DFT results

transition-state theory on r2SCAN+rVV10 (no better than guessing on published processes) run on clean Cu(111) vs. amorphous Ta2O5 with 4.7 OH/nm², initial uptake of tetraisopropoxohafnium with no inhibitor, precursor pressure at the surface 10 Pa (remark: this method missed its lab check on sticking probabilities; first steps on ideal surfaces, not a film's selectivity; one patch of a glass that a learned potential made; the slab has a lower form; this approach missed its lab check on selectivity; uptake on Cu(111) may be too high; uptake on Ta2O5 may be too high) finished: log10 of the uptake rate ratio of Cu(111) to Ta2O5 at 350 °C = 0.0